First-principles data

formula & space group & system & method & remark & result \\
\hline
formation of TaCl* and an adsorbed nitrogen atom from TaNCl* on nitrogen-terminated ε-TaN(10-11) & - & - & RPBE//rev-vdW-DF2 & the saddle has no imaginary mode on a rigid slab & activation energy from the adsorbed reactant 1.36 eV \\
organosilicate glass (SiCOH) with one methyl group to three Si (modelled as Si30C10O55H30) & - & reaction Si-CH3 + NH3 → Si-NH2 + CH4 of one molecule with one Si-CH3 bond, at one 1.83 Å bond picked for a low transition state, with the attacked Si bonded to 3 O and 1 C, and the leaving C to 3 H and 1 Si at angles of 110°, 111° and 112° to the bond & PBE0-D3(BJ) on r2SCAN+rVV10 geometries & the glass is a bond-switching model & computed band gap at Γ of the host cell before the molecule is added 8.00 eV; computed reactant-state energy gap of the cell at the Gamma point (molecule alongside) 7.13 eV; computed HOMO–LUMO gap of the transition-state cell at Γ 5.83 eV; computed Γ-point band gap of the product supercell 6.77 eV \\
amorphous Si3N4 with surface densities of 4.3 NH2 and 4.3 NH per nm² & - & reaction N-H* + Ru(EtCp)2 → N-Ru(EtCp)* + EtCpH (Ru(EtCp)2 = bis(ethylcyclopentadienyl)ruthenium) at a full inhibitor layer of 2,2,6,6-tetramethyl-3,5-heptanedione (enol) (bound by Hthd + NH2* → C11H19O2* + NH3; 1.7 per nm²), less one molecule per cell,, lateral cell area: 1.16 nm² & r2SCAN+rVV10 & one patch of a glass that a learned potential made; the reference layer relaxed to a lower form; the slab has a lower form & Bader charge of the reacting N atom at the transition state -1.60 e; Bader charge of the reacting H atom at the transition state 0.29 e; Bader charge of the reacting Ru atom at the transition state 0.80 e; Bader charge of the reacting C atom at the transition state -0.14 e \\
c-indium(III) oxide & - & nitrogen atom occupying an oxygen lattice site (NO), charge 0, spin 1/2, about C1 symmetry, nucleus: In with 5 O at 2.17 to 2.21 Å and 1 N at 2.19 Å, 2.19 Å from the atom with the most spin & PBEsol on HSE06 geometries & the isotropic part lacks core polarization & ¹¹⁵In isotropic hyperfine constant -168 MHz; ¹¹⁵In dipolar hyperfine coupling T (A∥ = A_iso + 2T) -1.53 MHz \\
the aqueous cleavage of the Si-Si bond of Si(OSiH3)2(SiH3)-SiH3 (a cluster model of silicon under its native oxide) by F⁻ & - & 3 further explicit waters, etchant at 1 mol/L, associative path & ωB97M-V/C-PCM//B3LYP-D4 & this method missed its lab check & G_rel of the reactant complex (RC) at 25 °C, with the infinitely separated reactants set to zero 25.3 kJ/mol; G(first intermediate, adduct) − G(separated reactants) at 25 °C 23.4 kJ/mol; ΔG(TS2, Si–Si cleavage) vs. separated reactants at 25 °C 45.1 kJ/mol; relative Gibbs energy ΔG of INT2 (bond cleaved, incoming group bound to the central atom, 25 °C, separated reactants as zero) 39.1 kJ/mol; G_rel of the 3rd TS (H transfer, T = 25 °C, zero at separated reactants) 58.4 kJ/mol; relative free energy of the product complex (PC) at 25 °C, with the sum of the isolated reactants set to zero -97.1 kJ/mol \\
wurtzite-type Al0.67Sc0.33N(0001) capacitor with Ti-terminated TiN(111) electrodes at zero bias & - & tFE = 10 cation layers, ordered alloy (minority-cation zigzag chains), B1-TiN strained to match the FE, single domain, abrupt electrode/FE interfaces & LDA on r2SCAN+rVV10 geometries & the same calculation in HSE06 missed its lab check; the electrode is strained by up to 5.6% & n-type SBH (polarization away from the interface) 0.50 eV; n-type SBH (polarization into the interface) 1.45 eV; hole barrier Φh at the interface with negative bound polarization charge 2.34 eV; p-type SBH (polarization into the interface) 1.39 eV \\
appearance of I⁺ from gaseous TeI3 under electron impact (co-products: TeI2 + 2 e⁻) & - & - & r2SCAN-D4//ωB97X-D3(BJ) & not checked against measurements & thermochemical threshold at 0 K 11.29 eV \\
gas-phase dissociative ionization e⁻ + SiH3(OPh) → SiH2(OPh) + H⁺ + 2 e⁻ & - & - & r2SCAN-D4//ωB97X-D3(BJ) & not checked against measurements & thermochemical threshold at 0 K 17.34 eV \\
orthorhombic NiSi (nickel monosilicide) & Pnma & hafnium atom occupying a nickel lattice site (HfNi) & DFT (PBEsol) & not checked against measurements & relative formation energy of Hf (most stable site = 0) under extreme Ni-rich conditions, at which a native defect forms at no energy cost 2.78 eV; relative formation energy of Hf (most stable site = 0) under extreme Si-rich conditions, at which a native defect forms at no energy cost 0.00 eV; defect formation energy relative to the lowest-energy Hf site, with chemical potentials halfway between their extremes 0.72 eV \\
amorphous In-Ga-Zn-O (In:Ga:Zn = 1:1:4) & - & Zn atom (bonded to 4 O at 1.94 to 2.07 Å), melt-quench model no. 2, without defects & r2SCAN with semicore states & such values missed their lab check; a learned potential made the glass & ⁶⁷Zn quadrupolar coupling constant C_Q -19.6 MHz \\
bcc tantalum & - & substitutional cobalt (CoTa) & RPBE & - & local magnetic moment on the solute atom 0.0 μB; difference in total spin moment between the defective and perfect supercells, M(defect) − M(perfect) 0.0 μB \\
amorphous In-Ga-Zn-O (In:Ga:Zn = 5:1:6) & - & O atom (bonded to 1 In and 3 Zn; 3.86 Å from the defect) at interstitial H (charge -1; as H on metal; nearest metals Zn at 1.9 Å, In at 2.0 Å, In at 2.2 Å, Zn at 3.2 Å and Ga at 3.3 Å) & r2SCAN meta-GGA & not checked against measurements; a learned potential made the glass; usually not the lowest form at this charge; without the cell's charged background, about 0.2 eV higher per unit of positive charge; with the core hole its sign may differ & initial-state O 1s binding energy relative to the average for oxygen in the defect-free film -0.16 eV; ΔEB(O 1s, initial state) with respect to the same site in the defect-free cell -0.13 eV \\
O dangling bond (backed by one Si) near the interface of SiO2 on Si0.75Ge0.25(001) strained to Si & - & 5.3 Å into the amorphous SiO2 from interface 1, total charge 0, reaction: O-H + H′2 → O-H′ + HH′ & RPBE & one path at one site in one model; the products have a lower arrangement; the same calculation in HSE06 missed its lab check & reverse barrier 2.78 eV \\
MgO & Fm-3m & B on Mg's site, charge -1, B relaxed off the site & HSE06 hybrid DFT & - & B self-force constant along the softest principal axis 8.4 eV/Å²; middle eigenvalue of the on-site force-constant matrix of B 8.4 eV/Å²; on-site IFC of B (stiffest axis) 26.1 eV/Å² \\
gas-phase reaction Ru(C2H5)Cp(CO) + Si(CH3)(OSiH3)3 → Ru(Si(OSiH3)3)(C2H5)(CH3)Cp(CO) & - & second reactant: a molecular model of a methyl; surface modeled: a low-k organosilicate & transition-state theory with Eckart tunneling on r2SCAN-D4//ωB97X-D3(BJ) & not checked against measurements; another of the model's groups binds in the highest saddle, which may lie too low; part of the path wasn't followed, so the barrier may be higher & base-10 logarithm of the limiting high-pressure rate constant k∞ in cm³ molecule⁻¹ s⁻¹ at 100 °C -27.0; base-10 logarithm of the limiting high-pressure rate constant k∞ in cm³ molecule⁻¹ s⁻¹ at 200 °C -24.9; base-10 logarithm of the limiting high-pressure rate constant k∞ in cm³ molecule⁻¹ s⁻¹ at 300 °C -23.6; base-10 logarithm of the limiting high-pressure rate constant k∞ in cm³ molecule⁻¹ s⁻¹ at 400 °C -22.6 \\
amorphous In-Ga-Zn-O (In:Ga:Zn = 1:2:1) & - & O atom (neighbours Zn at 1.93 Å (which has 4 O), In at 2.04 Å (5 O), In at 2.20 Å (6 O)), quenched, defect-free, sample ID 1, 1 eV broadening applied, energy calibrant: measured ZnO peak & r2SCAN with a full core hole & such values missed their lab check; a learned potential made the glass & E_onset (O K-edge, σ = 0.25 Mb) 531.06 eV; normalized first moment of the O K-edge XAS spectrum over 528–548 eV 538.20 eV; E_peak (O K-edge XAS, peak 1 of 3) 533.7 eV; O K-edge photoabsorption peak location (no. 2 of 3) 538.6 eV; O K-edge XAS peak energy E_peak (3rd of 3) 541.4 eV \\